Simulation summary

Within B2GP-PLYP-D3(BJ)//ωB97X-D3(BJ), the gas-phase ion-pair formation e⁻ + RhF(CO)2 → Rh(CO)2⁺ + F⁻ + e⁻ (remark: not checked against measurements; a ground state's spin is unsure) is found to have a thermochemical threshold Eth(0 K) of 8.96 eV. the gas-phase dissociative ionization e⁻ + (COF)2 → CFCFO⁺ + O + 2 e⁻ (parent molecule: oxalyl fluoride) was studied in r2SCAN-D4//ωB97X-D3(BJ), where its thermochemical threshold Eth(0 K) equals 17.86 eV. Within PBE0-D3(BJ)//ωB97X-D3(BJ), the gas-phase dissociative ionization e⁻ + PtBr2(CO) → PtBr2⁺ + CO + 2 e⁻ (remark: not checked against measurements; a ground state's spin is unsure) is found to have a thermochemical threshold Eth(0 K) of 11.80 eV. the gas-phase dissociative electron attachment e⁻ + RuMeCl3 → RuCl3 + CH3⁻ was studied in PBE0-D3(BJ)//ωB97X-D3(BJ) (remark: not checked against measurements; a ground state's spin is unsure), where its thermochemical threshold Eth(0 K) equals 2.06 eV. the gas-phase dissociative electron attachment e⁻ + Se(tBu)Cl → Se(tBu) + Cl⁻ was studied in B2GP-PLYP-D3(BJ)//ωB97X-D3(BJ) (remark: not checked against measurements), where its thermochemical threshold Eth(0 K) equals -0.83 eV. Within r2SCAN-D4//ωB97X-D3(BJ), the gas-phase dissociative electron attachment e⁻ + V(NMe2)2 → V(NMe2)⁻ + NMe2 (remark: not checked against measurements) is found to have a thermochemical threshold Eth(0 K) of 2.74 eV. the gas-phase dissociative electron attachment e⁻ + EtC≡CEt → CH3CH2CC⁻ + C2H5 (parent molecule: 3-hexyne) was studied in r2SCAN-D4//ωB97X-D3(BJ) (remark: not checked against measurements), where its thermochemical threshold Eth(0 K) equals 2.34 eV. GeH(GeH3)⁺ formation from gas-phase GeH2(GeH3) (e⁻ + GeH2(GeH3) → GeH(GeH3)⁺ + H + 2e⁻) was studied in CCSD(T)//ωB97X-D3(BJ) (remark: not checked against measurements), where its thermochemical threshold Eth(0 K) equals 10.77 eV. Within ωB97M-V//ωB97X-D3(BJ), Au(PF3)(g) + e⁻ → Au(g) + PF3⁻(g) (remark: not checked against measurements) is found to have a thermochemical threshold Eth(0 K) of 0.98 eV. Within r2SCAN-D4//ωB97X-D3(BJ), the gas-phase dissociative electron attachment e⁻ + AlH2Me → AlH2⁻ + CH3 (remark: not checked against measurements) is found to have a thermochemical threshold Eth(0 K) of 2.29 eV. the gas-phase dissociative ionization e⁻ + SnMe(OH)3 → Sn(OH)3 + CH3⁺ + 2 e⁻ was studied in B2GP-PLYP-D3(BJ)//ωB97X-D3(BJ) (remark: not checked against measurements), where its thermochemical threshold Eth(0 K) equals 12.66 eV. the gas-phase dissociative ionization e⁻ + PMe2(NHMe) → PMe(NHMe) + CH3⁺ + 2 e⁻ was studied in PBE0-D3(BJ)//ωB97X-D3(BJ) (remark: not checked against measurements), where its thermochemical threshold Eth(0 K) equals 12.83 eV.